Simulation summary

Q: What does rigid-ion Morse (force field) give for Ca$_{2}$SnTiO$_{6}$ [#123]?
A: The bulk modulus is 167 GPa.

Q: What does MACE-MPA-0 (machine-learned potential) give for BaPdO2 [P4/mmm]?
A: The bulk modulus is 84 GPa.

Task: estimate the PET-MAD-S 1.6 (machine-learned potential) result for OsSeTe [#31].
Answer: bulk modulus 127 GPa

Q: What does PET-OMat-S (machine-learned potential) give for iron [#225]?
A: The bulk modulus is 109 GPa.
In the lab, Fe (Im-3m) shows a bulk modulus of 168 GPa (293 K).

Task: estimate the PBE result for Sr$_{4}$AlNbO$_{8}$ [#12].
Answer: bulk modulus 121 GPa

Q: What does PET-OMAD-S (machine-learned potential) give for Mg4SnN4 [P-43m]?
A: The bulk modulus is 116 GPa.

Task: estimate the SevenNet-l3i5 (machine-learned potential) result for Ta$_{2}$PtCu [#123].
Answer: bulk modulus 189 GPa

Q: What does PET-OMAD-S (machine-learned potential) give for HfZr$_{2}$CN$_{2}$ [#156]?
A: The bulk modulus is 234 GPa.

Task: estimate the MACE-MPA-0 (machine-learned potential) result for GeHfO$_{4}$ [#65].
Answer: bulk modulus 195 GPa
Experimentally, GeHfO4 (I41/a) has a bulk modulus of 242 GPa.

Task: estimate the PET-OMat-S (machine-learned potential) result for HfSiC$_{2}$ [#160] (remark: doubtful: the cell is unstable against strain in DFT).
Answer: bulk modulus 160 GPa

Q: What does PET-OMat-S (machine-learned potential) give for Co$_{2}$NiFe [#139]?
A: The bulk modulus is 171 GPa.

Q: What does MACE-MPA-0 (machine-learned potential) give for ordered Cd$_{0.5}$Hg$_{0.5}$Se$_{0.5}$Te$_{0.5}$ [#156]?
A: The bulk modulus is 36 GPa.

Q: What does PBEsol give for stumpflite (PtSb) (started as P63/mmc)?
A: The bulk modulus is 142 GPa.

Q: What does MACE-MPA-0 (machine-learned potential) give for Ag$_{5}$NS$_{4}$Cl$_{2}$ [#38]?
A: The bulk modulus is 45 GPa.

Q: What does MACE-MPA-0 (machine-learned potential) give for ordered CaMg$_{1.75}$Zn$_{0.25}$ [#38]?
A: The bulk modulus is 31 GPa.

Q: What does CHGNet 0.3.0 (machine-learned potential) give for YHg [#221] (on the lattice of YZn)?
A: The bulk modulus is 131 GPa.